DFT results

Sr2Rh2ZnIn (Ibam) by DFT (r2SCAN) → field gradient Vzz (Sr) 0.39 ×10²¹ V/m², field gradient's asymmetry (Sr) 0.34, quadrupole coupling size (Sr) 2.91 MHz, highest NQR line (Sr) 0.480 MHz, field gradient Vzz (Rh) -1.72 ×10²¹ V/m², field gradient's asymmetry (Rh) 0.94
Ru4Sc3Th (R-3m, rhombohedral) by DFT (r2SCAN) → field gradient Vzz (Th) -2.23 ×10²¹ V/m², field gradient's asymmetry (Th) 0.00, quadrupole coupling size (Th) 168 MHz, highest NQR line (Th) 50.3 MHz
Zr3Cu4Al2 (C2/m) by DFT (r2SCAN) → field gradient Vzz (Al) 2.39 ×10²¹ V/m², field gradient's asymmetry (Al) 0.32, quadrupole coupling size (Al) 8.48 MHz, highest NQR line (Al) 2.49 MHz
RhY3O (Cmcm, orthorhombic) by DFT (r2SCAN) → field gradient Vzz (Rh) 5.64 ×10²¹ V/m², field gradient's asymmetry (Rh) 0.11, field gradient Vzz (O) 1.70 ×10²¹ V/m², field gradient's asymmetry (O) 0.36, quadrupole coupling size (O) 1.05 MHz, highest NQR line (O) 0.308 MHz
TiYB4 (P6/mmm, hexagonal) by DFT (r2SCAN) → field gradient Vzz (B) 0.35 ×10²¹ V/m², field gradient's asymmetry (B) 0.00, quadrupole coupling size (B) 0.342 MHz, highest NQR line (B) 0.171 MHz
dicobalt carbide (Pnnm, orthorhombic) by DFT (r2SCAN) → field gradient Vzz (Co) -0.99 ×10²¹ V/m², field gradient's asymmetry (Co) 0.48, quadrupole coupling size (Co) 10.0 MHz, highest NQR line (Co) 2.09 MHz, field gradient Vzz (C) 0.77 ×10²¹ V/m², field gradient's asymmetry (C) 0.79
MnCu2Cl6 (P21/c, monoclinic) by r²SCAN+U → field gradient Vzz (Cu) -15.5 ×10²¹ V/m², field gradient's asymmetry (Cu) 0.03, quadrupole coupling size (Cu) 82.6 MHz, highest NQR line (Cu) 41.3 MHz, field gradient Vzz (Mn) 6.67 ×10²¹ V/m², field gradient's asymmetry (Mn) 0.30
Ac2LaCs3S6 (C2/m, monoclinic) by r²SCAN+rVV10 → field gradient Vzz (La) 5.61 ×10²¹ V/m², field gradient's asymmetry (La) 0.02, quadrupole coupling size (La) 27.9 MHz, highest NQR line (La) 5.99 MHz, field gradient Vzz (Ac) 16.8 ×10²¹ V/m², field gradient's asymmetry (Ac) 0.01
Au2GeTe (R-3m) by DFT (r2SCAN) → field gradient Vzz (Ge) 7.34 ×10²¹ V/m², field gradient's asymmetry (Ge) 0.00, quadrupole coupling size (Ge) 34.8 MHz, highest NQR line (Ge) 5.80 MHz, field gradient Vzz (Te) 13.0 ×10²¹ V/m², field gradient's asymmetry (Te) 0.00
AlNiSm3S7 (P63, hexagonal) by DFT (r2SCAN) → field gradient Vzz (Ni) 1.09 ×10²¹ V/m², field gradient's asymmetry (Ni) 0.00, quadrupole coupling size (Ni) 4.26 MHz, highest NQR line (Ni) 2.13 MHz, field gradient Vzz (Al) -0.17 ×10²¹ V/m², field gradient's asymmetry (Al) 0.00
Ir2AgZn3 (Cmmm) by DFT (r2SCAN) → field gradient Vzz (Ag) 10.8 ×10²¹ V/m², field gradient's asymmetry (Ag) 0.20
Sc4AsSeS2 (P2/m, monoclinic) by DFT (r2SCAN) → field gradient Vzz (As) 0.35 ×10²¹ V/m², field gradient's asymmetry (As) 0.61, quadrupole coupling size (As) 2.62 MHz, highest NQR line (As) 1.39 MHz, field gradient Vzz (Se) 1.93 ×10²¹ V/m², field gradient's asymmetry (Se) 0.00
C6H3ClF5N (P-1) by r²SCAN+rVV10 → field gradient Vzz (N) 4.03 ×10²¹ V/m², field gradient's asymmetry (N) 0.13, quadrupole coupling size (N) 1.99 MHz, highest NQR line (N) 1.56 MHz, field gradient Vzz (Cl) 1.83 ×10²¹ V/m², field gradient's asymmetry (Cl) 0.99
V2IrBaO8 (P-3, trigonal) by DFT (r2SCAN) → field gradient Vzz (Ba) -5.50 ×10²¹ V/m², field gradient's asymmetry (Ba) 0.00, quadrupole coupling size (Ba) 31.4 MHz, highest NQR line (Ba) 15.7 MHz, field gradient Vzz (V) 1.33 ×10²¹ V/m², field gradient's asymmetry (V) 0.00
MnZnAs2O7 (P21/c, monoclinic) by r²SCAN+U → field gradient Vzz (Zn) -2.05 ×10²¹ V/m², field gradient's asymmetry (Zn) 0.82, quadrupole coupling size (Zn) 6.06 MHz, highest NQR line (Zn) 1.65 MHz, field gradient Vzz (Mn) 5.45 ×10²¹ V/m², field gradient's asymmetry (Mn) 0.14
Zr2BaNaF11 (I41/a, tetragonal) by DFT (r2SCAN) → field gradient Vzz (Na) 1.29 ×10²¹ V/m², field gradient's asymmetry (Na) 0.35, quadrupole coupling size (Na) 3.23 MHz, highest NQR line (Na) 1.65 MHz, field gradient Vzz (Ba) -5.91 ×10²¹ V/m², field gradient's asymmetry (Ba) 0.97
double perovskite ReFeCa2O6 by r²SCAN+U → field gradient Vzz (Re) 9.71 ×10²¹ V/m², field gradient's asymmetry (Re) 0.95, quadrupole coupling size (Re) 455 MHz, highest NQR line (Re) 121 MHz
Ni14MnAs (P4/mmm, tetragonal) by DFT (r2SCAN) → field gradient Vzz (Mn) -1.13 ×10²¹ V/m², field gradient's asymmetry (Mn) 0.00, quadrupole coupling size (Mn) 9.03 MHz, highest NQR line (Mn) 2.71 MHz, field gradient Vzz (As) -0.45 ×10²¹ V/m², field gradient's asymmetry (As) 0.00
NaAgZnCl4 (Imma) by DFT (r2SCAN) → field gradient Vzz (Zn) -0.074 ×10²¹ V/m², field gradient's asymmetry (Zn) 0.57, quadrupole coupling size (Zn) 0.219 MHz, highest NQR line (Zn) 0.062 MHz
AlGaZn2Sr (I4mm, tetragonal) by DFT (r2SCAN) → field gradient Vzz (Sr) 2.17 ×10²¹ V/m², field gradient's asymmetry (Sr) 0.00, quadrupole coupling size (Sr) 16.0 MHz, highest NQR line (Sr) 2.67 MHz, field gradient Vzz (Zn) -2.15 ×10²¹ V/m², field gradient's asymmetry (Zn) 0.12
Ga6Pt4Sr (P-6m2, hexagonal) by DFT (r2SCAN) → field gradient Vzz (Sr) -4.07 ×10²¹ V/m², field gradient's asymmetry (Sr) 0.00, quadrupole coupling size (Sr) 30.0 MHz, highest NQR line (Sr) 5.00 MHz
BaMg2In3 (Cmcm) by DFT (r2SCAN) → field gradient Vzz (Ba) -4.37 ×10²¹ V/m², field gradient's asymmetry (Ba) 0.11, quadrupole coupling size (Ba) 24.9 MHz, highest NQR line (Ba) 12.5 MHz, field gradient Vzz (Mg) 0.46 ×10²¹ V/m², field gradient's asymmetry (Mg) 0.53
C30H30O6S2 (C2, monoclinic) by r²SCAN+rVV10 → field gradient Vzz (S) -19.2 ×10²¹ V/m², field gradient's asymmetry (S) 0.20, quadrupole coupling size (S) 32.2 MHz, highest NQR line (S) 16.2 MHz
RaZrAs2O8 (C2/m, monoclinic) by DFT (r2SCAN) → field gradient Vzz (Ra) -22.8 ×10²¹ V/m², field gradient's asymmetry (Ra) 0.09, field gradient Vzz (Zr) -6.12 ×10²¹ V/m², field gradient's asymmetry (Zr) 0.25, quadrupole coupling size (Zr) 26.0 MHz, highest NQR line (Zr) 7.72 MHz
Ba4Te3F2 (C2/m, monoclinic) by r²SCAN+rVV10 → field gradient Vzz (F) -0.68 ×10²¹ V/m², field gradient's asymmetry (F) 0.39
CoNiZn6 (I4/mmm) by DFT (r2SCAN) → field gradient Vzz (Co) 2.24 ×10²¹ V/m², field gradient's asymmetry (Co) 0.40, quadrupole coupling size (Co) 22.8 MHz, highest NQR line (Co) 4.80 MHz, field gradient Vzz (Ni) 1.73 ×10²¹ V/m², field gradient's asymmetry (Ni) 0.08
FeInGaF6 (C2) by r²SCAN+U → field gradient Vzz (Fe) 18.7 ×10²¹ V/m², field gradient's asymmetry (Fe) 0.45, field gradient Vzz (In) -2.28 ×10²¹ V/m², field gradient's asymmetry (In) 0.20, quadrupole coupling size (In) 42.6 MHz, highest NQR line (In) 7.08 MHz
C8H14CoO12 (P-1, triclinic) by r²SCAN+U+rVV10 → field gradient Vzz (Co) 9.79 ×10²¹ V/m², field gradient's asymmetry (Co) 0.61, quadrupole coupling size (Co) 99.4 MHz, highest NQR line (Co) 20.5 MHz
AuCu8Se6 (R-3, rhombohedral) by DFT (r2SCAN) → field gradient Vzz (Se) 13.5 ×10²¹ V/m², field gradient's asymmetry (Se) 0.64
Ga2Sc5Sb (I4/mcm, tetragonal) by DFT (r2SCAN) → field gradient Vzz (Ga) 4.91 ×10²¹ V/m², field gradient's asymmetry (Ga) 0.69, quadrupole coupling size (Ga) 20.3 MHz, highest NQR line (Ga) 10.9 MHz, field gradient Vzz (Sb) 2.62 ×10²¹ V/m², field gradient's asymmetry (Sb) 0.00
IrSr (P63/mmc, hexagonal) by r²SCAN+rVV10 → field gradient Vzz (Sr) -2.50 ×10²¹ V/m², field gradient's asymmetry (Sr) 0.00, quadrupole coupling size (Sr) 18.5 MHz, highest NQR line (Sr) 3.08 MHz
TlNa3Rb2I6 (C2/m, monoclinic) by r²SCAN+rVV10 → field gradient Vzz (Rb) -1.92 ×10²¹ V/m², field gradient's asymmetry (Rb) 0.15, quadrupole coupling size (Rb) 6.20 MHz, highest NQR line (Rb) 3.11 MHz, field gradient Vzz (Tl) -3.26 ×10²¹ V/m², field gradient's asymmetry (Tl) 0.19